Computed values

According to r2SCAN meta-GGA, AgB3O5 (Pna21) (remark: signs depend on the cell's orientation) has an ions' part of the Pockels coefficient (r51) of 0.38 pm/V, an ions' part of the Pockels coefficient (r13) of 0.21 pm/V, an ions' part of the Pockels coefficient (r33) of 0.12 pm/V, an ions' part of the Pockels coefficient (r42) of -0.18 pm/V and an ions' part of the Pockels coefficient (r23) of 0.67 pm/V.
At the r²SCAN+rVV10 level, Ba2Se3 (C2/m) shows a mean on site force constant (Ba) of 65 N/m and a mean on site force constant (Se) of 64 N/m.
According to r2SCAN meta-GGA, Sr4GeN4 (P21/c) (evaluated at temperature T = 300 K) has a lattice thermal conductivity within one 100 nm grain (a) of 1.8 W/(m K), a lattice thermal conductivity within one 100 nm grain (b) of 1.3 W/(m K) and a lattice thermal conductivity within one 100 nm grain (c) of 1.3 W/(m K).
According to r²SCAN+rVV10, CdAs2 (I4122) (evaluated at temperature T = 600 K) has a cubic forces at classical thermal displacements percent of harmonic of 25, a four phonon percent of heat carrying phonons scattering of 20 and a tunnelling percent of conductivity of 8.
According to r2SCAN meta-GGA, NaLa2RuO6 (P21/c) (at 300 K) has a cubic forces at classical thermal displacements percent of harmonic of 16, a four phonon percent of heat carrying phonons scattering of 7 and a tunnelling percent of conductivity of 11.
At the r2SCAN meta-GGA level, La5PtSe4 (I4/mmm) shows a phonon energy below which half of the resistivity at 77 K lies of 7.4 meV.
According to r²SCAN+U, MnGe(BO3)2 (R-3) (evaluated at temperature T = 300 K) has a frequency below which heat is carried in 100 nm grains (50%) of 121 cm-1 and a frequency below which heat is carried in 100 nm grains (90%) of 283 cm-1.
According to r2SCAN meta-GGA, Pb3P4O13 (P-1) has a highest phonon frequency of 1253 cm-1, a highest longitudinal phonon frequency at gamma of 1253 cm-1, a mean phonon frequency of 457 cm-1, a Debye temperature of the mean phonon frequency of 876 K, a widest phonon gap of 121 cm-1 and a zero point energy of 84.9 meV/atom.
According to r2SCAN meta-GGA, NiCrTiS4 (Imma) has a mean on site force constant (Ni) of 129 N/m, a mean on site force constant (Cr) of 169 N/m, a mean on site force constant (Ti) of 114 N/m and a mean on site force constant (S) of 153 N/m.
At the r2SCAN meta-GGA level, black sodalite (Na4Al3Si3O12) (remark: may be too low, without LO-TO splitting) shows a highest phonon frequency of 1073 cm-1.
According to HSE06 hybrid DFT, positive charge carriers (holes) in elpasolite Cs2NaTbCl6 has a Seebeck coefficient at 300 K (doping 1e+18 per cm³) of 746 μV/K, a Seebeck coefficient at 300 K (doping 1e+19 per cm³) of 548 μV/K, a Seebeck coefficient at 300 K (doping 1e+20 per cm³) of 350 μV/K and a Seebeck coefficient at 300 K (doping 1e+21 per cm³) of 153 μV/K.
At the r²SCAN+SOC level, positive charge carriers (holes) in Ca6Si2O (Fm-3m) (remark: The undoped crystal's own electrons and holes change the coefficient by 10 μV/K or more up to 10¹⁹ per cm³ at 600 K and up to 10²⁰ at 900 K, and the second set's often at heavier doping and lower temperature too. Those values, of which some even have their sign reversed, hang on the gap, and on giving electrons and holes the same relaxation time. r2SCAN usually makes a gap too narrow. HSE06 gives these bands a gap of 0.73 eV) shows a Seebeck coefficient at 900 K (doping 1e+18 per cm³) of -221 μV/K, a Seebeck coefficient at 900 K (doping 1e+19 per cm³) of -198 μV/K, a Seebeck coefficient at 900 K (doping 1e+20 per cm³) of 218 μV/K and a Seebeck coefficient at 900 K (doping 1e+21 per cm³) of 220 μV/K.
At the r²SCAN and r²SCAN+rVV10 level, AgInGeSe4 (I-4) (remark: signs depend on the cell's orientation) shows an electrons' part of the Pockels coefficient (r41) of 3.35 pm/V, an electrons' part of the Pockels coefficient (r63) of 3.41 pm/V, an electrons' part of the Pockels coefficient (r51) of -1.67 pm/V and an electrons' part of the Pockels coefficient (r13) of -1.70 pm/V.
According to r2SCAN meta-GGA, La4Ni2Rh (Fdd2) has a resistivity at 300 K (a) of 370 μΩ cm, a resistivity at 300 K (b) of 280 μΩ cm and a resistivity at 300 K (c) of 360 μΩ cm.
At the r²SCAN+rVV10 and r²SCAN level, PdSnS3 (C2/m) shows an electron Frohlich coupling of 0.353, an electron polaron binding of 10 meV, an electron polaron mass of 0.45 m_e, a hole Frohlich coupling of 0.620, a hole polaron binding of 18 meV and a hole polaron mass of 1.6 m_e.
At the r²SCAN+U level, ZnV3O8 (Iba2) (remark: without LO-TO splitting) shows a highest zone-center phonon of 1015 cm-1.